Crystal & Symmetry & System & Functional & Remark & Result & experiment \\
\hline
CaZnPH & R-3m, #166 & - & HSE12s & - & computed max. energy gap near E_F 1.551 eV; computed highest occupied to lowest unoccupied eigenvalue gap 1.551 eV & - \\
CaCuAs & P31m, #157 & - & HSE & - & computed max. energy gap near E_F 0.236 eV; computed highest occupied to lowest unoccupied eigenvalue gap 0.236 eV & - \\
MnZn2WO6 & R3 & neutral F interstitial, 40-atom cell & HSE & not the ground state & computed max. energy gap near E_F 1.871 eV; computed highest occupied to lowest unoccupied eigenvalue gap 1.871 eV; M_tot per cell 19 Bohr magnetons; maximum atom-resolved spin moment 4.406 Bohr magnetons & - \\
Al2B4N5As & R3 & Ge substituting for Al (site 2 of 2), 1 in 8 & DD-PBE0 & - & computed max. energy gap near E_F 3.624 eV; computed highest occupied to lowest unoccupied eigenvalue gap 0.000 eV; M_tot per cell 1 Bohr magnetons; maximum atom-resolved spin moment 0.037 Bohr magnetons & - \\
InGa₄As₂Sb₃ & Cm, #8 & point defect Ga_{As}⁰, calculated in a cell of 30 atoms & HSE & - & computed max. energy gap near E_F 0.265 eV; computed highest occupied to lowest unoccupied eigenvalue gap 0.000 eV & - \\
BaSrTa₂O₇ & Immm, #71 & point defect F_{O} (site 4 of 5), 1 out of 28 & MS1 & doubtful: the moment doesn't fit the electron count, so bands are partly filled on this k-mesh & computed max. energy gap near E_F 2.560 eV; computed highest occupied to lowest unoccupied eigenvalue gap 0.000 eV & - \\
InGaAsSb & P1, #1 & - & LC-ωPBE+SOC & - & computed max. energy gap near E_F 3.946 eV; computed highest occupied to lowest unoccupied eigenvalue gap 3.946 eV & - \\
Cu2Al2Se3Te & C2 & Ag substituting for Cu, 25% Ag & GAM & - & computed max. energy gap near E_F 1.213 eV; computed highest occupied to lowest unoccupied eigenvalue gap 1.213 eV & - \\
Ga₄Al₄Te₃Se₅ & P3m1, #156 & point defect V_{Se}⁰ (site 3 of 5), calculated in a cell of 48 atoms & r2SCAN+D3(BJ)-ATM & - & computed max. energy gap near E_F 0.524 eV; computed highest occupied to lowest unoccupied eigenvalue gap 0.524 eV & - \\
N₂S₃Cl₂ & - & nanosheet & HSE & - & computed max. energy gap near E_F 3.035 eV; computed highest occupied to lowest unoccupied eigenvalue gap 3.035 eV & - \\
Ba₂WO₃F₄ & Cc, #9 & point defect Br_{O} (site 3 of 3), 1 out of 12 & r²SCAN & - & computed max. energy gap near E_F 3.466 eV; computed highest occupied to lowest unoccupied eigenvalue gap 0.522 eV & - \\
zinc-blende CdSe & F-43m, #216 & point defect Te_{Cd}, doped with 6.25% tellurium & HSEsol & - & computed max. energy gap near E_F 1.033 eV; computed highest occupied to lowest unoccupied eigenvalue gap 1.033 eV & undoped CdSe (sphalerite, F-43m): band gap = 1.7 eV (300 K, direct) \\
AgCuHgGeTe₄ & I-4, #82 & point defect Ga_{Ge}, 1 out of 4 & HSE & - & computed max. energy gap near E_F 0.313 eV; computed highest occupied to lowest unoccupied eigenvalue gap 0.000 eV & - \\
AgInPtO₄ & Imma, #74 & point defect Ga_{In}, 1 out of 4 & SCAN+rVV10 & - & computed max. energy gap near E_F 0.909 eV; computed highest occupied to lowest unoccupied eigenvalue gap 0.909 eV & - \\
W3Se2Te4 & P3m1 & Ta substituting for W (site 2 of 3), 1 in 12 & DD-r2SCANH & doubtful & computed max. energy gap near E_F 0.640 eV; M_tot per cell 0.485 Bohr magnetons; maximum atom-resolved spin moment 0.063 Bohr magnetons & - \\
ZnFePO₅ & P-1, #2 & point defect V_{Fe}⁰ (site 1 of 2), calculated in a cell of 32 atoms & HSE & - & computed max. energy gap near E_F 1.798 eV; computed highest occupied to lowest unoccupied eigenvalue gap 1.798 eV; M_tot per cell 4 Bohr magnetons; maximum atom-resolved spin moment 3.486 Bohr magnetons & - \\